Computed values

| compound | space group | case | functional | change in total magnetic moment of the cell on adding one Li atom [μB] |
|---|---|---|---|---|
| Zr6O2N | Pnnm | interstitial Li | r2SCAN meta-GGA | 0.00 |
| V₃C₂ | Cmcm | Li interstitial defect (Liᵢ) | r2SCAN meta-GGA | 0.00 |